DFT results

We ran r2SCAN+U on InFe$_{2}$Li$_{3}$O$_{6}$ (C2/m, No. 12) and found that its total magnetic moment per atom is 0.00 μB/atom.
When Li2MnO2 (Immm) is calculated with DFT (PBE), the theoretical band gap is 0.82 eV.
We ran r2SCAN+rVV10 on YCrBr (P-3m1) and found that its volumetric mass density is 4.66 g cm⁻³, its decomposition energy (negative if stable) is 119 meV atom⁻¹, its cohesive energy is 4.05 eV atom⁻¹ and its density of states at the Fermi level is 0.29 per eV per atom.
When PbCuF8 (C2/m) is calculated with r2SCAN meta-GGA, the largest atomic magnetic moment is 0.63 μ_B, the μ_0M_s is 0.00 T and the min(E$_{non}$-FM) − E$_{FM}$ is -2 meV per magnetic atom.
We ran r2SCAN meta-GGA on V$_{3}$LiN$_{4}$ (Pnnm, No. 58) and found that its total magnetic moment per atom is 0.00 μB/atom.
When Ni$_{5}$NbTe$_{2}$ (I4/mmm, No. 139) is calculated with r2SCAN+rVV10, the volumetric mass density is 8.15 g cm⁻³, the decomposition energy (negative if stable) is 31 meV atom⁻¹, the cohesive energy is 4.77 eV atom⁻¹ and the density of states at the Fermi level is 0.47 per eV per atom.
We ran r2SCAN meta-GGA on Fe2N (P-1) and found that its volumetric mass density is 6.81 g cm⁻³, its decomposition energy (negative if stable) is 88 meV atom⁻¹, its cohesive energy is 4.73 eV atom⁻¹ and its density of states at the Fermi level is 0.47 per eV per atom. Measurements on Fe2N (phase not stated) find a density of 7.08 g/cm³ (X-ray density).
We ran r2SCAN meta-GGA on AcKF$_{4}$ (P$\bar{6}$, No. 174) and found that its volumetric mass density is 5.68 g cm⁻³, its decomposition energy (negative if stable) is -22 meV atom⁻¹ and its cohesive energy is 5.36 eV atom⁻¹.
We ran HSE06 hybrid DFT on AuTeCl (P21/m) and found that its theoretical smallest direct gap is 1.80 eV.
When NaZnSb (P63/mmc) is calculated with HSEsol, the theoretical smallest direct gap is 1.48 eV.
When chalcopyrite MgSiN$_{2}$ is calculated with r2SCAN meta-GGA, the mean atomic volume is 10.6 Å³/atom.
When FeBa$_{3}$S$_{5}$ (I4/mcm, No. 140) is calculated with r2SCAN meta-GGA, the theoretical band gap is 0.00 eV.
When MnNiTeO$_{6}$ (P4$_{2}$nm, No. 102) is calculated with HSE06 hybrid DFT, the total magnetic moment per atom is 0.56 μB/atom.
We ran HSE06 hybrid DFT on K2CeF6 (P-3m1) and found that its theoretical smallest direct gap is 5.41 eV.
When Cr$_{6}$BeGeO$_{12}$ (R3c, No. 161) is calculated with r2SCAN+U, the largest atomic magnetic moment is 2.35 μ_B, the μ_0M_s is 0.00 T and the min(E$_{non}$-FM) − E$_{FM}$ is -59 meV per magnetic atom.
When CrK$_{3}$Se$_{3}$ (P6$_{3}$/mcm, No. 193) is calculated with DFT (PBE), the mean atomic volume is 31.9 Å³/atom.